Computed values

- Hf$_{0.75}$Zr$_{0.25}$O$_{2}$ in the tetragonal P42/nmc structure with Gd replacing 12.5% of the cations, charge-balanced by vacancies on 3.12% of the O sites, zero stress, one Hf$_{21}$Zr$_{7}$Gd$_{4}$O$_{62}$ special quasirandom structure (SQS): r2SCAN+rVV10 (remark: the cell is held, and may deform if free; nearer to cubic than to tetragonal) Z*(Gd), mean 4.05 e, Z*(Hf), mean 5.23 e, Z*(Zr), mean 5.33 e, Z*(O), mean -2.64 e